Simulation summary

## K3RhV2O8 (space group P-3m1)
r²SCAN results
electrons per atom (filled shells, K 3p): 6.0
band centre from the valence band top (filled shells, K 3p): -12.47 eV
electrons per atom (filled shells, Rh 4d): 7.1
band centre from the valence band top (filled shells, Rh 4d): -2.57 eV
electrons per atom (filled shells, V 3d): 3.0
band centre from the valence band top (filled shells, V 3d): -4.13 eV

## La₂Rh₅Zn₁₂ (space group R3̄m)
r²SCAN results
electrons per atom (filled shells, Zn 3d): 10
band centre from the Fermi level (filled shells, Zn 3d): -7.42 eV